Simulation summary

r2SCAN+rVV10 gives Ac3US7 [Cmcm] a Bader volume averaged over Ac sites of 24.8 Å^3, a Bader volume averaged over U sites of 18.6 Å^3 and a Bader volume averaged over S sites of 32.1 Å^3.